First-principles data

- monoclinic HfO2 (P21/c), Sc on Hf's site, charge -1: HSE minimum principal value of the onsite force-constant tensor Φ_ii of the scandium atom 14.9 eV/Å², on-site force constant of Sc along the intermediate principal axis 16.2 eV/Å², on-site force constant of Sc along the stiffest direction 16.8 eV/Å²
- Se substituting for Te in free-standing monolayer 2H-MoTe₂: rev-vdW-DF2 (remark: not checked against measurements) neutral formation energy referenced to solid Se and solid Te -0.60 eV
- anatase TiO2 (I41/amd), Bi on Ti's site, in its lowest form at each charge: HSE (remark: not checked against measurements) thermodynamic transition level ε(+1/-1) relative to the valence band maximum at a hydrostatic volumetric strain of -1.5% 2.767 eV, ε(+1/-1) − E_VBM under [100] uniaxial stress at -1% strain 2.717 eV
- polar orthorhombic (Pca21) HfO2 with La on 12.5% of the cation sites, Ti on 6.25% of the cation sites and compensating vacancies on 3.12% of the O sites, stress-free, one quasi-random Hf26La4Ti2O62 cell, single domain, axis 1 the long one and 3 along the polarization as counted from fluorite: HSE (remark: not checked against measurements; the polar phase is strongly distorted; uncertain, as one strain is very soft) d31 piezoelectric coefficient -5.6 pm/V, d32 piezoelectric coefficient 1.4 pm/V, d15 piezoelectric coefficient -15.6 pm/V, d24 piezoelectric coefficient 3.8 pm/V
- gas-phase dissociative ionization e⁻ + BMe(NMe2)2 → BMe(NMe2) + NMe2⁺ + 2 e⁻: r2SCAN-D4//ωB97X-D3(BJ) (remark: not checked against measurements; a ground state's spin is unsure; the ion is taken intact, though it has a lower isomer) thermochemical onset at 0 K 12.85 eV
- diamond cubic silicon (Fd3̄m), H at an interstitial site, charge 0, spin 1/2, about D3d symmetry, nucleus: Si with 4 Si at 2.34 to 2.36 Å, 3.55 Å from the atom with the most spin, mean of 6 alike: HSE (remark: this charge is never the stable one; probably depends on the cell's size) net spin within the atom's Voronoi cell 0.014 electrons, s-projected spin magnetization within the atom's PAW sphere 0.001 electrons, PAW-sphere p spin population of the atom -0.001 electrons, d-projected spin magnetization within the atom's PAW sphere 0.002 electrons
- amorphous InGaZnO₄ with a low mass density of 5.53 g cm⁻³, In atom (bonded to 5 O; 2.97 Å from the defect) at an O vacancy holding one H (charge -1; as H on metal; the missing O was bonded to 4 In; nearest metals In at 1.9 Å, In at 2.0 Å, In at 2.5 Å, In at 2.7 Å and Ga at 3.6 Å): r²SCAN (remark: not checked against measurements; a learned potential made the glass; metals trap two of the electrons, and in HSE06 such forms are almost never as stable as charge +1; includes a lasting rearrangement of the glass; without the cell's charged background, about 0.2 eV higher per unit of positive charge; with the core hole its sign may differ) initial-state contribution to the In 1s binding energy shift from the average over In atoms in the defect-free film -0.40 eV, In 1s BE shift (initial state only, same atom, defective minus pristine) -0.32 eV
- the aqueous cleavage of the Si-N bond of Si(NHSiH3)F2-NHSiH3 (a cluster model of silicon nitride) by H3PO4, 3 further explicit waters, etchant at 1 mol/L, associative path: ωB97M-V/C-PCM//B3LYP-D4 (remark: this method missed its lab check; ωB97M-V's Si-N barriers are far below those from measured etch rates) Gibbs free energy barrier at 25 °C (largest rise from the reactants or any preceding minimum) 45.2 kJ mol⁻¹, lg(k/s⁻¹) per bond from Eyring theory at 25 °C and c(etchant) = 1 mol/L 4.9